DFT results

[DFT-r2SCAN] Ba8In2Si (space group C2/m): ρλ product along the least favorable axis = 130 ×10⁻¹⁶ Ω m², spin polarization of the current = 97 %
[DFT-r2SCAN] SrCa5Ga6 (space group Cmmm): ρλ product along the least favorable axis = 24.3 ×10⁻¹⁶ Ω m²
[DFT-r2SCAN] CaPt3In6 (space group P21/m): ρλ product along the least favorable axis = 28.7 ×10⁻¹⁶ Ω m²
[DFT-r2SCAN] Pd4Pt (space group R-3m): ρλ product along the least favorable axis = 6.78 ×10⁻¹⁶ Ω m², spin polarization of the current = -9 %